Simulation summary

Ca3IrAg (Fmmm) by r²SCAN → permittivity at 633 nm (ε1) -5.4, permittivity at 633 nm (ε2) 12
Cs3HoY2S6 (C2/m) by r2SCAN+rVV10 → electron mass (along a) 0.44 m_e, electron mass (along b) 0.45 m_e, electron mass (normal to the ab plane) 0.57 m_e